Calculated properties

crystal, symmetry, case, functional, remark, result, lab value
Mg5CdO6, C2/m, +0.75% biaxial strain in the (001) plane, DFT-PBEsol, -, electron effective mass 0.31 m_e, -
Sn2Ge2SeTe3, -, sheet, r2SCAN+rVV10, -, theoretical band gap 0.34 eV, -
BaCa2Ti3O9, No. 65, "biaxial ε_∥ = +1%, (100) plane", rigid-ion Morse (force field), -, volume 12.0 Å³/atom, -
CaSrHf2O6, No. 38, -, DFT-PBEsol, -, lowest optical phonon at the zone centre (negative if imaginary) -86.75 cm⁻¹, -
PtNiGeSi, No. 31, "biaxial ε_∥ = +1.6%, (100) plane", DFT-PBE, -, lattice constant a 3.500 Å; lattice constant b 5.599 Å; lattice constant c 6.070 Å; density 9.898 g/cm³; mean distance to the nearest neighbour 2.403 Å; shortest distance from Ni to its first shell of neighbours 2.444 Å, -
S, No. 154, [1-100] axis strained uniaxially by -3%, hybrid DFT (HSE06), -, theoretical band gap 2.67 eV, unstrained S (Fddd): band gap = 2.6 eV (300 K)
Pb2SnTiO6, Fm-3m, -, LDA+U, without LO-TO splitting, highest zone-center phonon 824 cm-1, -
tetragonal PbVO3, -, "biaxial ε_∥ = +2.25%, (001) plane", DFT-PBEsol, -, theoretical band gap 0.18 eV, -
CsRbPdBr5Cl, No. 44, -, rev-vdW-DF2, doubtful, hole mass (harmonic mean over directions) 1.067 m_e, -
Cr4Tl13Si4, Imm2, -, DFT-PBE, -, magnetic moment 0.00 μB/atom, -
ZrW2MoN4, P2/m, -2% biaxial strain in the (001) plane, PET-OMAD-S (machine-learned potential), -, "energy relative to the unstrained cell 16.13 meV/atom; mean in-plane stress, positive in tension -13.15 GPa", -
MnFeCo3Ni3, No. 99, -, DFT-PBE, -, formation energy -0.03 eV/atom, -
Hg5STe4, No. 160, -, SCAN, doubtful, density of states within about 0.2 eV of the Fermi level 0.051 states/eV per atom, -
MgZnPI, No. 156, at a pressure of 4 GPa, PBE+D3, -, electron effective mass 0.21 m_e, -
CuSrH3, No. 221, -, DFT-PBEsol, -, Poisson's ratio (Hill average) 0.244; longitudinal speed of sound in a polycrystal 5.249 km/s; transverse speed of sound in a polycrystal 3.056 km/s; elastic Debye temperature 465.1 K, -
GeBi4Te7, P-3m1, -, GFN1-xTB (tight binding), without LO-TO splitting, highest zone-center phonon 193 cm-1, -